α-quartz SiO2(10-10) with a vicinal silanol density of 7.6 nm⁻², etch step (*O)2Si(OH)2 + H2O(g) → (*O)Si(OH)3 + *OH (H2O breaking the Si-O back bond, with a neighbouring group of the surface as the proton's relay; once the site has reacted with 1 H2O), in-plane cell area of 1.31 nm² by HSE06-D3(BJ)//r²SCAN+rVV10 with a ωB97M-V cluster correction (remark: not checked against measurements) => adsorption energy before reaction (negative if bound) -0.60 eV, reaction energy (from the separated reactants to the product) 0.06 eV
clean (110) surface of tungsten, surface W atom (bonded to 10 W, and to Cl and In of the adsorbate; 0.1 Å above the adsorbate-free surface's top heavy atom) beside reacted InCl3 (split into In (on W) and 3 × Cl (on W)), at a coverage of 0.88/nm² by r²SCAN ΔSCF on r²SCAN+rVV10 geometries (remark: its lab check passed, but had no case like this; other products may be lower) => core-level W 4f7/2 binding energy (from the Fermi level, calibrated to one measured line) 31.32 eV, core-level W 4f7/2 binding-energy shift (relative to the substrate's own line) -0.07 eV, initial-state part of the W 4f7/2 shift (relative to the substrate's own line) 0.10 eV, final-state (screening) part of the W 4f7/2 shift (relative to the substrate's own line) -0.17 eV
amorphous Ta2O5 bearing 4.7 OH groups per square nanometer, C atom (bonded to 2 H, O and C) of intact adsorbed EtOH, at a coverage of 0.79/nm² by HSE06 ΔSCF on r²SCAN+rVV10 geometries (remark: its lab check passed, but had no case like this; one small patch, and a learned potential made the glass; the surface is metastable, as it has a lower form) => core-level C 1s binding energy (from the vacuum level of the adsorbate-free surface, calibrated to one measured line) 291.47 eV
hydroxylated anatase TiO2(001), with 4.7 terminal OH per nm², reaction O-H* + O-Ti(OH)3* → (O)2Ti(OH)2* + H2O (condensation; following O-H* + TiCl4 → O-TiCl3* + HCl and then O-TiCl3* + H2O → O-TiCl2(OH)* + HCl and then O-TiCl2(OH)* + H2O → O-TiCl(OH)2* + HCl and then O-TiCl(OH)2* + H2O → O-Ti(OH)3* + HCl; the grafted Ti is bonded to two O of the surface), 1.28 nm² cell by RPBE//r²SCAN+rVV10 (remark: not checked against measurements) => reaction energy (to the separated products) 1.45 eV, reaction energy (to the separated products, at the best site found) -0.34 eV, reaction energy (to the adsorbed products, before desorption) 0.40 eV, desorption energy of the gaseous product 1.05 eV
Cl2 adsorbed on Ge(100)-(2×1), with one OH and one H on each dimer, and every OH on the same side of the row, coverage 0.78 per nm², reacted: split into Cl (on Ge) and Cl (unbound), 1 Cl-Cl bond opened by r²SCAN+rVV10 (remark: not checked against measurements; other products may be lower) => reactive adsorption energy from the gas (negative if exothermic) -3.22 eV
layered hexagonal (held flat) Al0.75Sc0.25N with Ca on 8.33% of the cation sites and Zr on 8.33% of the cation sites, stress-free, one quasi-random Al28Sc12Zr4Ca4N48 cell by DFT (PBEsol) (remark: not checked against measurements) => energy relative to the wurtzite phase 45.4 meV per formula unit
o-hafnium oxide in Pca21, In_Hf center, charge +1, spin 1, about C1 symmetry, nucleus: Hf with 7 O at 2.03 to 2.18 Å, 3.16 Å from the atom with the most spin by PBEsol on HSE06 geometries (remark: a lower, rearranged state exists; the electron may be partly the host's own; the isotropic part lacks core polarization) => isotropic ¹⁷⁷Hf hyperfine coupling a -10.6 MHz, axial ¹⁷⁷Hf hyperfine coupling b (A∥ = a + 2b) 0.29 MHz
O-vacancy defect near the interface of an amorphous Al2O3 film on amorphous SiO2, d_int = 1.7 Å (in a-SiO2, from interface #1) by TASK (remark: one site in one model; shallow levels aren't counted) => stable charge with the Fermi level at the VBM of amorphous Al2O3 2 e, stable charge with the Fermi level at the CBM of amorphous Al2O3 0.00 e
HfSiO4 in I41/amd, Al on Si's site next to B on Si's site, charge -1, spin 1/2, about Cs symmetry, nucleus: Al with 4 O at 1.72 to 1.73 Å, part of the defect, 3.2 Å from the atom with the most spin by PBEsol on HSE06 geometries (remark: the isotropic part lacks core polarization) => isotropic ²⁷Al hyperfine coupling a -3.19 MHz, axial ²⁷Al hyperfine coupling b (A∥ = a + 2b) 0.32 MHz
amorphous In-Ga oxide (In:Ga = 1:5), O atom (bonded to 1 In and 2 Ga; 3.55 Å from the defect) at interstitial H (charge +1; as a hydroxyl; nearest metals Ga at 2.5 Å, Ga at 2.6 Å, In at 2.8 Å, Ga at 2.8 Å and In at 2.9 Å) by HSE06 on r²SCAN geometries (remark: such values missed their lab check; a learned potential made the glass) => quadrupole coupling C_Q of ¹⁷O 5.96 MHz
Ru(0001), with a quarter layer of O in hcp hollows (2×2), band of the C-H stretch of CH3 bonded to Al and Ru (the higher in wavenumber of 2 such; one mode per cell) at the reacting site after the step AlMe3 → AlMe2* + Me*, simulation cell of 1.0 nm² by rev-vdW-DF2 (remark: not checked against measurements; the product may have lower forms) => infrared intensity (per cell, field normal to the surface) 2.3 km/mol
Zn2SnO4 (P4122) with Ga at 3.1×10²¹ cm⁻³ on 12.5% of Zn sites, periodically repeated neutral dopants, site with 6 O neighbors and point symmetry 2, r2SCAN lattice constants of the pristine host, no SOC by HSE06 on r²SCAN geometries (remark: not checked against measurements; another form is close in energy, and other methods may prefer it) => band velocity relative to the undoped band's (corrected for the array's band folding, at the Fermi surface) 1.04, spectral weight kept by the unfolded band (at the Fermi surface) 98 %, share of the band on Ga (at the Fermi surface) 3.0 %, share of the band on the replaced atom before doping (at the Fermi surface) 1.8 %
the reactant complex of the gas-phase oxidative addition Rh(C2H4)Cp + HBr → RhH(C2H4)CpBr, singlet by ωB97X-D3(BJ) => entropy at 298 K and 1 bar relative to the separated reactants -133.6 J/(mol K), total Hirshfeld charge on the first reactant's atoms -0.17 e
β-silicon nitride in P63/m, H_i-Mg_Si complex, μ_tot(q = -2) = 1 μB, μ_tot(q = -3) = 0 μB by DD-r²SCAN (remark: one charge is never the lowest (negative U); it has rearranged away from the named sites; the pair isn't bound at some charges; one vibration describes it poorly; such values missed their lab check) => Huang Rhys factor (charge -2, from the geometry of charge -3) 40, effective phonon energy (charge -2, along the -2/-3 configuration coordinate) 53 meV, Huang Rhys factor (charge -3, from the geometry of charge -2) 19, effective phonon energy (charge -3, along the -2/-3 configuration coordinate) 100 meV, emission width at 0 K (electron capture at charge -2) 0.46 eV, emission width at 0 K (hole capture at charge -3) 0.62 eV
a-In–Ga–Zn–O with cation ratio In:Ga:Zn = 5:1:3, Zn atom (bonded to 4 O at 1.89 to 2.12 Å), defect-free quenched configuration #5 by LAK on r²SCAN geometries (remark: such values missed their lab check; a learned potential made the glass; the sign means little, as η is near 1) => quadrupole coupling C_Q of ⁶⁷Zn 23.2 MHz
C on Si's site near the interface of nitrided SiO2 on the polar faces of 4H-SiC, SiO2/C-face 4H-SiC(000-1) after nitridation, within the amorphous SiO2 layer 1.9 Å from interface 2, bonded neighbors of the site: 4 O by TASK (remark: one site in one model; the same calculation in HSE06 missed its lab check) => effective correlation energy U (charge +1) 0.35 eV
O at a subsurface interstitial site of the Si-terminated hexagonal-phase MoSi2(10-11) surface, O in its lowest-energy position at 2.15–4.3 Å depth, 1.4 atoms nm⁻² by RPBE on rescaled rev-vdW-DF2 geometries (remark: the same calculation in rev-vdW-DF2 missed its lab check on pure metals) => absorption energy (O taken from gaseous H2O minus H2, negative if exothermic) 2.78 eV, energy relative to O on the surface 3.54 eV
thermal ALD of ZrSi2 on Si-terminated ZrSi2(021) (axes c < a < b) from Zr(N(CH3)2)3Cp, then SiCl4, then H2, doses: 10 Pa for 2 s then 100 Pa for 10 s then 100 Pa for 10 s, with 5 s purges by a mean-field microkinetic model on optB88-vdW//rev-vdW-DF2 (worse than guessing on published processes) (remark: this model missed its lab check; the model has no sink for the precursor's carbon, so any that stays limits growth; no growth of ZrSi2, with solid ZrN favoured; that may be false, as this functional puts deposition too far uphill) => net Si growth per cycle (100 °C) 0.00 atoms/nm², net Zr growth per cycle (100 °C) 0.00 atoms/nm², net Si growth per cycle (200 °C) 0.0090 atoms/nm², net Zr growth per cycle (200 °C) 0.00 atoms/nm²
B/Ta-substituted TiO2 with the α-PbO2 crystal structure (1 Ti-site B and 1 Ti-site Ta per 16 f.u.), energetically preferred among sampled configurations, mechanically free by HSE06 on r²SCAN+rVV10 geometries (remark: the same calculation in r2SCAN+rVV10 missed its lab check; the rutile cell can't hold a distortion that may lower it; these methods wrongly put other TiO2 phases below rutile; the α-PbO2-type cell's phonons weren't tested) => energy relative to the rutile phase 7.7 meV per formula unit
a Si dangling bond (backed by three N) with added S near the interface of SiO2 on Si3N4, 6.8 Å into the amorphous Si3N4 from interface 1 by r2SCAN meta-GGA (remark: one site in one model; shallow levels aren't counted; a lower structure may be missing; the passivant also bonds to other atoms) => stable charge with the Fermi level at the VBM of amorphous Si3N4 1 e, stable charge with the Fermi level at the CBM of amorphous Si3N4 -3 e
initially bare Si(100), with buckled dimers (p(2×2)), after adsorbing 3.4 I per nm², reaction HI(g) → I(surface) + 1/2 H2(g), 1.18 nm² cell by RPBE//r²SCAN+rVV10 (remark: r2SCAN+rVV10 missed its lab check on metals) => mean reaction energy (from zero up to this coverage) -1.48 eV
GaF3(01-12) at its sixfold site, reaction Ga(C2H5)* + F* + Zn(C2H5)2(g) → Ga(C2H5)2* + ZnF(C2H5)(g) at a top Ga atom (originally bonded to 6 F), 2.01 nm² cell by HSE06-D3(BJ)//r²SCAN+rVV10 (remark: not checked against measurements; a state may be metastable) => reaction energy of the ligand's uptake 1.09 eV
wurtzite zinc oxide, N_O-Cu_Zn complex, charge -1, spin 1/2, about C3v symmetry, nucleus: O with 3 Zn at 1.95 Å and 1 Cu at 2.04 Å, 2.04 Å from the atom with the most spin, mean of 3 alike by r²SCAN on HSE06 geometries (remark: in a test radical the isotropic part was over 25% off the all-electron value) => isotropic ¹⁷O hyperfine coupling a -12.6 MHz, axial ¹⁷O hyperfine coupling b (A∥ = a + 2b) -5.80 MHz
ceria (CeO2) in Fm-3m, K_i center by r2SCAN meta-GGA (remark: a lower state may be missing) => unpaired electrons (charge +1) 0.0, unpaired electrons (charge 0) 1
m-zirconia, O_i-Ta_Zr complex, charge -1, atom: Zr with 8 O at 2.05 to 2.40 Å, 2.3 Å from the defect by r²SCAN ΔSCF (remark: such values missed their lab check, which had only other elements) => core-level Zr 3d binding-energy shift (relative to the perfect crystal) -0.23 eV, initial-state part of the Zr 3d shift (relative to the perfect crystal) -0.15 eV, final-state (screening) part of the Zr 3d shift (relative to the perfect crystal) -0.08 eV
amorphous In-Zn mixed oxide with a molar In-to-Zn ratio of 1:2, In atom (neighbours O at 2.05, 2.13, 2.14, 2.17 and 2.26 Å; nearest metal Zn at 3.18 Å; 2.47 Å from the defect) at interstitial H (charge +1; as a hydroxyl; nearest metals In at 2.5 Å, In at 2.5 Å, In at 2.6 Å, In at 2.7 Å and In at 3.5 Å) by r²SCAN ΔSCF (remark: not checked against measurements; a learned potential made the glass; includes a lasting rearrangement of the glass; without the cell's charged background, about 0.2 eV higher per unit of positive charge) => core-level In 3d binding-energy shift (relative to its element's mean in the defect-free film) 0.19 eV
wurtzite gallium nitride, Ca_Ga-Be_Ga complex, charge -1, spin 1/2, about C1 symmetry, nucleus: Ga with 4 N at 1.92 to 1.96 Å, 1.96 Å from the atom with the most spin by DD-PBE0 on HSE06 geometries => net spin on the atom (in its Voronoi cell) -0.006 electrons
a-In–Ga–Zn–O with cation ratio In:Ga:Zn = 1:3:6, In atom (bonded to 6 O; to 5 O without the defect; 2.75 Å from the defect) at interstitial H (charge -1; as a hydroxyl; nearest metals Zn at 2.3 Å, Zn at 2.3 Å, Zn at 2.6 Å, Zn at 2.7 Å and In at 2.8 Å) by r2SCAN meta-GGA (remark: such values missed their lab check, which had only other elements; a learned potential made the glass; metals trap two of the electrons, and in HSE06 such forms are almost never as stable as charge +1) => quadrupole coupling C_Q of ¹¹⁵In 121 MHz, field-gradient asymmetry η 0.80
TS1 for H3O⁺ acid hydrolysis of the Si-O bond in Si(OSiH3)2(OH)-OH, a SiO2 cluster model, in water, 3 further explicit waters, etchant at 1 mol/L, associative path; at this point: Si-O forms by B3LYP-D4/C-PCM => Si-O distance (bond to the leaving group) 1.751 Å, magnitude of the imaginary frequency 150 cm-1, Si-O distance (forming bond) 2.313 Å, angle between the forming bond and the bond to the leaving group 176 degrees
B on Si's site with added H near the interface of SiO2 on Si0.75Ge0.25(001) strained to Si, distance from interface 1 into the Si0.75Ge0.25: 3.5 Å by HSE06 hybrid DFT (remark: one site in one model; not checked against measurements) => binding energy (positive if bound) relative to a free H atom (charge -1 before and after) 0.99 eV, binding energy (positive if bound) relative to a free H atom (Fermi level at the VBM of Si0.75Ge0.25) 2.10 eV, binding energy (positive if bound) relative to a free H atom (Fermi level at mid-gap of Si0.75Ge0.25) 1.64 eV, binding energy (positive if bound) relative to a free H atom (Fermi level at the CBM of Si0.75Ge0.25) 1.18 eV
bare Pd(111), surface Pd atom (bonded to H and 9 Pd; level with the adsorbate-free surface's top heavy atom; one of 3 alike) beside adsorbed atomic H, coverage 0.95 per nm² by RPBE ΔSCF on r²SCAN+rVV10 geometries => core-level Pd 3d5/2 binding energy (from the Fermi level, calibrated to one measured line) 335.03 eV, core-level Pd 3d5/2 binding-energy shift (relative to the substrate's own line) -0.06 eV
clean ZrN(100) surface after uptake of 9.5 I atoms/nm², reaction HI(g) → I(surface) + 1/2 H2(g), cell area 0.84 nm² by r²SCAN+rVV10 (remark: not checked against measurements) => mean reaction energy (from zero up to this coverage) -1.49 eV